Computed values

gas-phase reaction [Ge(NMe2)2]2 → 2 Ge(NMe2)2 | a collision-limit estimate on ωB97M-V//PBE0-D3(BJ) (remark: not checked against measurements) | log10 of an upper bound on the high-pressure rate constant in s⁻¹ (200 °C): 10.7 | log10 of an upper bound on the high-pressure rate constant in s⁻¹ (300 °C): 12.2
gas-phase reaction MoO2(Me-amd)2 → MoO(Me-amd)2 + O, Me-amd: N,N'-dimethylacetamidinato | a collision-limit estimate on CCSD(T)//PBE0-D3(BJ) (remark: not checked against measurements) | log10 of an upper bound on the high-pressure rate constant in s⁻¹ (200 °C): -38.2 | log10 of an upper bound on the high-pressure rate constant in s⁻¹ (300 °C): -28.6 | log10 of an upper bound on the high-pressure rate constant in s⁻¹ (400 °C): -21.9
the gas-phase reaction In(nacnac)3 → In(nacnac)2 + nacnac, nacnac: N,N'-dimethyl-2,4-pentanediiminato | a collision-limit estimate on ωB97M-V//PBE0-D3(BJ) (remark: not checked against measurements) | log10 of an upper bound on the high-pressure rate constant in s⁻¹ (200 °C): -15.9 | log10 of an upper bound on the high-pressure rate constant in s⁻¹ (300 °C): -9.1 | log10 of an upper bound on the high-pressure rate constant in s⁻¹ (400 °C): -4.4
gas-phase reaction [Zn(SiH3)2]2 → 2 Zn(SiH3)2 | a collision-limit estimate on r²SCAN-D4//PBE0-D3(BJ) (remark: not checked against measurements) | log10 of an upper bound on the high-pressure rate constant in s⁻¹ (200 °C): 11.7 | log10 of an upper bound on the high-pressure rate constant in s⁻¹ (300 °C): 12.5 | log10 of an upper bound on the high-pressure rate constant in s⁻¹ (400 °C): 13.1
gas-phase reaction InF3(NMe3) → InF3 + NMe3 | a collision-limit estimate on r²SCAN-D4//PBE0-D3(BJ) (remark: not checked against measurements) | log10 of an upper bound on the high-pressure rate constant in s⁻¹ (200 °C): 0.2 | log10 of an upper bound on the high-pressure rate constant in s⁻¹ (300 °C): 3.4 | log10 of an upper bound on the high-pressure rate constant in s⁻¹ (400 °C): 5.6
the gas-phase reaction AlMe2(OiPr) → AlMe2 + OiPr | a collision-limit estimate on ωB97M-V//PBE0-D3(BJ) (remark: not checked against measurements) | log10 of an upper bound on the high-pressure rate constant in s⁻¹ (200 °C): -36.0 | log10 of an upper bound on the high-pressure rate constant in s⁻¹ (300 °C): -26.3 | log10 of an upper bound on the high-pressure rate constant in s⁻¹ (400 °C): -19.6
gas-phase reaction AlMe2(SH) → AlMe2 + SH | a collision-limit estimate on r²SCAN-D4//PBE0-D3(BJ) (remark: not checked against measurements) | log10 of an upper bound on the high-pressure rate constant in s⁻¹ (200 °C): -26.6 | log10 of an upper bound on the high-pressure rate constant in s⁻¹ (300 °C): -18.9 | log10 of an upper bound on the high-pressure rate constant in s⁻¹ (400 °C): -13.6
gas-phase reaction MoO2H2 → MoO2H + H | a collision-limit estimate on r²SCAN-D4//PBE0-D3(BJ) (remark: not checked against measurements) | log10 of an upper bound on the high-pressure rate constant in s⁻¹ (200 °C): -15.6 | log10 of an upper bound on the high-pressure rate constant in s⁻¹ (300 °C): -9.9 | log10 of an upper bound on the high-pressure rate constant in s⁻¹ (400 °C): -5.9
the gas-phase reaction BH2(OSiMe3) → BH2 + OSiMe3 | a collision-limit estimate on CCSD(T)//PBE0-D3(BJ) (remark: not checked against measurements) | log10 of an upper bound on the high-pressure rate constant in s⁻¹ (200 °C): -51.8 | log10 of an upper bound on the high-pressure rate constant in s⁻¹ (300 °C): -39.5 | log10 of an upper bound on the high-pressure rate constant in s⁻¹ (400 °C): -30.8
the gas-phase reaction Ca(triaz)2 → Ca(triaz) + triaz, triaz: 1,3-diisopropyltriazenido | a collision-limit estimate on r²SCAN-D4//PBE0-D3(BJ) (remark: not checked against measurements) | log10 of an upper bound on the high-pressure rate constant in s⁻¹ (200 °C): -23.1 | log10 of an upper bound on the high-pressure rate constant in s⁻¹ (300 °C): -15.5 | log10 of an upper bound on the high-pressure rate constant in s⁻¹ (400 °C): -10.1
the gas-phase reaction Sn(NMe2)(OiPr)3 → Sn(OiPr)3 + NMe2 | a collision-limit estimate on PBE0-D3(BJ) (remark: not checked against measurements) | log10 of an upper bound on the high-pressure rate constant in s⁻¹ (200 °C): -5.6 | log10 of an upper bound on the high-pressure rate constant in s⁻¹ (300 °C): -1.2 | log10 of an upper bound on the high-pressure rate constant in s⁻¹ (400 °C): 1.9
gas-phase reaction CoCp(chd) → CoCp + chd, chd: 1,3-cyclohexadiene | a collision-limit estimate on ωB97M-V//PBE0-D3(BJ) (remark: not checked against measurements; unsure, as CCSD(T) disagrees) | log10 of an upper bound on the high-pressure rate constant in s⁻¹ (200 °C): -4.1 | log10 of an upper bound on the high-pressure rate constant in s⁻¹ (300 °C): 0.1 | log10 of an upper bound on the high-pressure rate constant in s⁻¹ (400 °C): 3.1
gas-phase reaction ZrCl(NMe2)3 → ZrCl(NMe2)2 + NMe2 | a collision-limit estimate on ωB97M(2)//PBE0-D3(BJ) (remark: not checked against measurements) | log10 of an upper bound on the high-pressure rate constant in s⁻¹ (200 °C): -22.0 | log10 of an upper bound on the high-pressure rate constant in s⁻¹ (300 °C): -14.7 | log10 of an upper bound on the high-pressure rate constant in s⁻¹ (400 °C): -9.5
the gas-phase reaction HfCl3(OSiMe3) → HfCl3 + OSiMe3 | a collision-limit estimate on CCSD(T)//PBE0-D3(BJ) (remark: not checked against measurements) | log10 of an upper bound on the high-pressure rate constant in s⁻¹ (200 °C): -47.4 | log10 of an upper bound on the high-pressure rate constant in s⁻¹ (300 °C): -35.8 | log10 of an upper bound on the high-pressure rate constant in s⁻¹ (400 °C): -27.6
gas-phase reaction Nb(nPr)Cl4 → NbCl4 + nPr | a collision-limit estimate on ωB97M(2)//PBE0-D3(BJ) (remark: not checked against measurements) | log10 of an upper bound on the high-pressure rate constant in s⁻¹ (200 °C): 2.0 | log10 of an upper bound on the high-pressure rate constant in s⁻¹ (300 °C): 5.2 | log10 of an upper bound on the high-pressure rate constant in s⁻¹ (400 °C): 7.4
the gas-phase reaction [ZnMe(OH)]2 → 2 ZnMe(OH) | a collision-limit estimate on ωB97M-V//PBE0-D3(BJ) (remark: not checked against measurements) | log10 of an upper bound on the high-pressure rate constant in s⁻¹ (200 °C): 2.5 | log10 of an upper bound on the high-pressure rate constant in s⁻¹ (300 °C): 5.2 | log10 of an upper bound on the high-pressure rate constant in s⁻¹ (400 °C): 7.1
gas-phase reaction Cd(OH) → Cd + OH | a collision-limit estimate on ωB97M(2)//PBE0-D3(BJ) (remark: not checked against measurements) | log10 of an upper bound on the high-pressure rate constant in s⁻¹ (200 °C): -0.9 | log10 of an upper bound on the high-pressure rate constant in s⁻¹ (300 °C): 1.8 | log10 of an upper bound on the high-pressure rate constant in s⁻¹ (400 °C): 3.7
gas-phase reaction GaCl(OiPr)2 → Ga(OiPr)2 + Cl | a collision-limit estimate on PBE0-D3(BJ) (remark: not checked against measurements) | log10 of an upper bound on the high-pressure rate constant in s⁻¹ (200 °C): -29.1 | log10 of an upper bound on the high-pressure rate constant in s⁻¹ (300 °C): -21.2 | log10 of an upper bound on the high-pressure rate constant in s⁻¹ (400 °C): -15.5
gas-phase reaction IrCp(CO)2 → IrCp(CO) + CO | a collision-limit estimate on ωB97M(2)//PBE0-D3(BJ) (remark: not checked against measurements; a ground state's spin is unsure) | log10 of an upper bound on the high-pressure rate constant in s⁻¹ (200 °C): -14.1 | log10 of an upper bound on the high-pressure rate constant in s⁻¹ (300 °C): -8.4 | log10 of an upper bound on the high-pressure rate constant in s⁻¹ (400 °C): -4.4
gas-phase reaction InMe2(NEt2) → InMe(NEt2) + Me | a collision-limit estimate on CCSD(T)//PBE0-D3(BJ) (remark: not checked against measurements) | log10 of an upper bound on the high-pressure rate constant in s⁻¹ (200 °C): -11.0 | log10 of an upper bound on the high-pressure rate constant in s⁻¹ (300 °C): -5.8 | log10 of an upper bound on the high-pressure rate constant in s⁻¹ (400 °C): -2.2
gas-phase reaction HfCl3I → HfCl2I + Cl | a collision-limit estimate on ωB97M(2)//PBE0-D3(BJ) (remark: not checked against measurements) | log10 of an upper bound on the high-pressure rate constant in s⁻¹ (200 °C): -38.2 | log10 of an upper bound on the high-pressure rate constant in s⁻¹ (300 °C): -28.6 | log10 of an upper bound on the high-pressure rate constant in s⁻¹ (400 °C): -21.8
gas-phase reaction GeMe2(OMe)2 → GeMe2(OMe) + OMe | a collision-limit estimate on CCSD(T)//PBE0-D3(BJ) (remark: not checked against measurements) | log10 of an upper bound on the high-pressure rate constant in s⁻¹ (200 °C): -25.2 | log10 of an upper bound on the high-pressure rate constant in s⁻¹ (300 °C): -17.4 | log10 of an upper bound on the high-pressure rate constant in s⁻¹ (400 °C): -11.9
the gas-phase reaction TaCl5(PMe3) → TaCl5 + PMe3 | a collision-limit estimate on ωB97M-V//PBE0-D3(BJ) (remark: not checked against measurements) | log10 of an upper bound on the high-pressure rate constant in s⁻¹ (200 °C): 3.4 | log10 of an upper bound on the high-pressure rate constant in s⁻¹ (300 °C): 5.9 | log10 of an upper bound on the high-pressure rate constant in s⁻¹ (400 °C): 7.7
gas-phase reaction Ru(C6H6)(cod) → Ru(cod) + C6H6, cod: 1,5-cyclooctadiene | a collision-limit estimate on CCSD(T)//PBE0-D3(BJ) (remark: not checked against measurements) | log10 of an upper bound on the high-pressure rate constant in s⁻¹ (200 °C): -11.0 | log10 of an upper bound on the high-pressure rate constant in s⁻¹ (300 °C): -5.8 | log10 of an upper bound on the high-pressure rate constant in s⁻¹ (400 °C): -2.1